Simulation summary

Ni2Y2SiTe (#160), La_Y defect (site 1 of 2), 1-in-8 replacement
functional: revTPSS
remark: doubtful: it includes the strain energy of another functional's geometry
energy of substitution: 0.4 eV

Li2S (Immm), Br substituting for S, under +3.6% of biaxial strain in the (110) plane, 1 in 8
functional: PBE
energy of substitution: 1.9 eV

cubic Mg2Ge, Ag_Mg defect, 1-in-32 replacement
functional: r2SCAN
remark: doubtful
energy of substitution: 0.9 eV

ordered Sn0.125Si0.375Ge0.5 (#25), As_Ge defect (next to 2 Si and 2 Sn), 1-in-16 replacement
functional: MACE-MPA-0 (machine-learned potential)
energy of substitution: -0.1 eV

In3GaSe2S2 (R3m), Te substituting for Se (next to 3 In), 1 in 8
functional: PBE+D3(BJ)
energy of substitution: 0.7 eV

PbAlRh4Zr2 (#166), Nb_Zr defect, 1-in-8 replacement
functional: PET-OMat-S (machine-learned potential)
energy of substitution: 1.2 eV

beta-AlF3, Si_Al defect (site 1 of 2), 1-in-6 replacement
functional: PBE
remark: doubtful
energy of substitution: 5.7 eV

WTe2, In substituting for W in a sheet, 1 in 12
functional: PET-OMat-S (machine-learned potential)
energy of substitution: 1.9 eV

Bi2TeI (R-3m), P substituting for Te, 1 in 8
functional: SevenNet-0 (machine-learned potential)
remark: doubtful: it includes the strain energy of another functional's geometry
energy of substitution: 1.2 eV

AlGa2N2As (#156), Mg_Al defect, 1-in-4 replacement
functional: PET-MAD-S 1.6 (machine-learned potential)
energy of substitution: -0.1 eV

Sn3Ge4Si3 (Cm), P substituting for Si (site 2 of 3), 1 in 9
functional: PET-MAD-S 1.6 (machine-learned potential)
energy of substitution: -0.1 eV

ReNbSi (#157), Ge_Si defect (6-fold site), 1-in-9 replacement
functional: r2SCAN+SOC
remark: doubtful: it includes the strain energy of another functional's geometry
energy of substitution: 1.1 eV

CuPt-ordered InP0.5As0.5, Pb_In defect (next to 3 As and 1 P), 1-in-14 replacement
functional: TPSS
remark: doubtful: it includes the strain energy of another functional's geometry
energy of substitution: 1.1 eV

InBTeF4 (#216), As_Te defect, 1-in-4 replacement
functional: PET-MAD-S 1.6 (machine-learned potential)
energy of substitution: 1.5 eV

ordered Cd0.5Hg0.5Br2 (#115), Se_Br defect (next to 2 Hg), doped at 1 in 16, biaxially strained by +0.75% in the (001) plane
functional: PBE+D3(BJ)
energy of substitution: 1.8 eV

ordered SnS1.25Se0.75 (#160), Bi_Sn defect (next to 3 S and 3 Se), 1-in-8 replacement
functional: PBEsol
energy of substitution: 1.0 eV